Formula	Symmetry	Case	Method	Result
titanium ditelluride	P6₃mc	two-dimensional (2D) nanosheet, 4 layers	HSE12s+SOC	density of states N(E) averaged over approximately E_F ± 0.2 eV 0.310 states/eV per atom
NiNbO₄	C2/m	(100)-oriented surface, 11.4 Å film	PBEsol	density of states N(E) averaged over approximately E_F ± 0.2 eV 0.259 states/eV per atom; spin polarization P close to the Fermi level 3.62 %; largest single-site spin moment (m_max) 1.054 Bohr magnetons
Y₄SiAs₂Se	I4̄m2	-	SOGGA	density of states N(E) averaged over approximately E_F ± 0.2 eV 0.170 states/eV per atom
LaRh₂P₂	P4/nmm	(100)-oriented surface, 12.5 Å film	vdW-DF3-opt2	density of states N(E) averaged over approximately E_F ± 0.2 eV 0.393 states/eV per atom
BaTiRhP₂	I4̄m2	-	r2SCAN	density of states N(E) averaged over approximately E_F ± 0.2 eV 0.407 states/eV per atom
hafnium diboride	-	(101̄1)-oriented film, about 15 Å thick, with Ti for the outermost Hf	HSE06	density of states N(E) averaged over approximately E_F ± 0.2 eV 0.153 states/eV per atom
Ag₄Cu₃	I4mm	(100)-oriented surface, 4.2 Å film	HSE06	density of states N(E) averaged over approximately E_F ± 0.2 eV 0.246 states/eV per atom
InSnBi	-	(100)-oriented film, about 9 Å thick, with Tl for the outermost In	r2SCAN	density of states N(E) averaged over approximately E_F ± 0.2 eV 0.516 states/eV per atom
Ta2Co3Si	P63/mmc	(10-10) surface, 4.2 Å film	r2SCAN	density of states N(E) averaged over approximately E_F ± 0.2 eV 1.175 states/eV per atom
V₂CuGa	P2₁/m	(010)-oriented surface, 7.8 Å film	r2SCAN	density of states N(E) averaged over approximately E_F ± 0.2 eV 0.678 states/eV per atom
La₂CoPtGe₄	Amm2	(010)-oriented surface, 6.4 Å film	PBEsol	density of states N(E) averaged over approximately E_F ± 0.2 eV 0.974 states/eV per atom
HfNiGe₂	Pmn2₁	(100)-oriented surface, 7.8 Å film	BLYP	density of states N(E) averaged over approximately E_F ± 0.2 eV 0.580 states/eV per atom
TaRu2Ge	I4/mmm	(100) surface, 8.3 Å film	r2SCAN	density of states N(E) averaged over approximately E_F ± 0.2 eV 0.815 states/eV per atom
SbSe₂	R3̄m	two-dimensional (2D) nanosheet, 1 layer	LDA	density of states N(E) averaged over approximately E_F ± 0.2 eV 0.626 states/eV per atom
YNbSi	I4/mmm	(001)-oriented surface, 15.5 Å film	PBEsol	density of states N(E) averaged over approximately E_F ± 0.2 eV 0.851 states/eV per atom
MgZr₃N₄	I4/mmm	(100)-oriented surface, 6.8 Å film	r2SCAN	density of states N(E) averaged over approximately E_F ± 0.2 eV 0.160 states/eV per atom